monoclinic Bi2In2Ni3 (space group C2/m), (100) biaxial strain, ε_∥ = +4.5%, ε_⊥ = 0 | AM05 | electronic density of states near the Fermi level (within about 0.2 eV) 0.570 states/eV per atom